Simulation summary

vacuum-separated ZrO2 (101) slab containing 5 cation planes and constructed from the tetragonal structure (space group P42/nmc), indices based on a 3.6 × 3.6 × 5.2 Å unit cell, 2×1 in-plane supercell, no adsorbates by r²SCAN+rVV10 (remark: not checked against measurements) → surface stress along the 14.38 Å cell edge (tensile positive) 5.28 N/m, τ⊥ (surface stress normal to the 14.38 Å cell edge, tension positive) 4.50 N/m, magnitude of the surface shear stress along the 14.38 Å cell edge 0.03 N/m